Calculated properties

When gaseous PdCl is calculated with PBE0-D3(BJ), the d(Pd-Cl), centre to ligand is 2.232 angstrom, the intrinsic atomic orbital charge on the central Pd is 0.51 e and the q(Pd) of the central atom from Bader analysis is 0.50 e.